Simulation summary

AlGa2N3 (space group P31m, #157), neutral Ga monovacancy (site 2 of 2), 36 atoms/cell; LMBJ; net magnetic moment of the simulation cell (spin only) 3 Bohr magnetons; maximum spin magnetic moment on a single atom 0.551 Bohr magnetons
Ta2NbWC3 (space group R3m), (11-20) surface, 6.2 Å film; PBEsol; electronic density of states near the Fermi level (within about 0.2 eV) 0.605 states/eV per atom
Al2NiLu (space group Cmcm, #63), (001) facet, 13.5 Å thick film; v2-sregTM; work function φ 4.1 eV
Pd6BBi2 (space group Fm-3m, #225); r²SCAN; calculated E_gap 0.0 eV
CdBaOS, (11-20) slab, around 8 Å in thickness, indices relative to the ordered structure's axes, outermost Ba exchanged for Pb; HSE06; CBM depth below vacuum 2.6 eV
Nb3S4 (space group P-3m1, #164), 2D slab, 1L; vdW-DF3-opt2; work function φ 5.9 eV
CaYSe2 (space group R-3m), P substituting for Se, 1 in 14; LDA (remark: doubtful: it includes the strain energy of another functional's geometry); substitution energy 0.4 eV
Sc2O (space group I41/amd, #141), (100) facet, 10.9 Å thick film; PBEsol; work function φ 2.7 eV